Calculated properties

## gas-phase dissociative ionization e⁻ + SnMeI → SnI⁺ + CH3 + 2 e⁻
B2GP-PLYP-D3(BJ)//ωB97X-D3(BJ) results
remark: not checked against measurements
minimum energy thermochemically required for the reaction at 0 K: 9.19 eV

## zinc-blende InP (F-43m), interstitial In, charge +2, spin 1/2, about Td symmetry, nucleus: In with 4 P at 2.62 Å and 6 In at 3.14 Å, part of the defect and with the most spin
DD-PBE0 on HSE06 geometries results
remark: the isotropic part lacks core polarization
isotropic hyperfine coupling constant a_iso for ¹¹⁵In: 6458 MHz
¹¹⁵In dipolar hyperfine coupling T (A∥ = A_iso + 2T): 0.00 MHz

## vacant Mo site on the (321) facet of bcc Mo, ideal cut
RPBE results
remark: the same calculation in r2SCAN missed its lab check on pure metals' adatoms; a lower path may exist
migration barrier perpendicular to [-111]: 2.45 eV
activation energy for diffusion perpendicular to [-111] (sum of formation and migration energies): 2.95 eV

## amorphous-phase ZrF₄, reaction Zr* + 4 F* + Sn(acac)2(g) → Zr vacancy + ZrF3(acac)(g) + SnF(acac)(g) at a top Zr atom (originally bonded to 6 F), 1.39 nm² cell
rev-vdW-DF2//r2SCAN+rVV10 results
remark: r2SCAN+rVV10 missed its lab check on which materials etch; one site of one small amorphous model
ΔE_rxn per atom removed (overall reaction): 2.01 eV